{"formula": "bare Si0.5Ge0.5(100), with buckled dimers (p(2×2))", "case": "O atom (bonded to 2 Si of the surface) of reacted RuO4 (split into ORu (on Ge and Si), 2 × O (on Ge and Si) and O (on Si)), coverage 0.82 per nm²", "xc": "PBEsol ΔSCF on r²SCAN+rVV10 geometries", "remark": "not checked against measurements; one random arrangement of the alloy; other products may be lower", "O 1s XPS chemical shift referenced to the O atom bonded to Ru in the free RuO4 molecule [eV]": -3.00}